DFT results

## Ir(hfac)* → Ir* + hfac* over Ir(100), hfac being hexafluoroacetylacetonate, hfac: hexafluoroacetylacetonate
RPBE//rev-vdW-DF2 results
remark: an earlier saddle may be higher; no saddle was found on the path
energy of the proposed path's top above the adsorbed reactant: 0.66 eV

## surface reaction SiH2Cl2_ad → SiHCl2_ad + H_ad on Si-terminated NbSi2(10-12) in the presence of 9.1 coadsorbed Cl per nm², periodic surface cell of 1.53 square nanometres
optB88-vdW//rev-vdW-DF2 results
remark: the same calculation in rev-vdW-DF2 missed its lab check on clean surfaces' barriers; the surface itself rearranges; the layer rearranges into a lower form than its reference; an adsorbed state may be short-lived; it may split as it lands; the layer has a lower arrangement that the search missed; counts from the reactant's rearranged layer; the top may be too high, as its layer is in a higher form than the reactant's; the search may have missed a lower arrangement of the layer; may include a further rebuilding of the surface; the barrier may be far too high, as the top wasn't joined to the reactant; no saddle, as the path falls straight to the products
energy of the proposed path's top above the adsorbed reactant: 1.52 eV

## reaction AlH2(EtCp)* → AlH2* + (EtCp)* on Al-terminated NiAl(100)
rev-vdW-DF2 results
remark: this method missed its lab check; an adsorbate's ring lies on the surface, and has nearly left its metal; the barrier may be far too high, as the top wasn't joined to the reactant; no saddle, as the path falls straight to the products
energy of the proposed path's top above the adsorbed reactant: 0.31 eV

## RuF5(ads) → RuF4(ads) + F(ads) over I-precovered (4.1 per nm²) Ru/Si-terminated RuSi(110) of the CsCl type, periodic surface cell of 0.97 square nanometres
RPBE//rev-vdW-DF2 results
remark: the surface itself rearranges; an adsorbed state may be short-lived; it may split as it lands; the layer rearranges into a higher form than its reference, and a lower one may exist; no saddle, as the path falls straight to the products
energy of the proposed path's top above the adsorbed reactant: 0.10 eV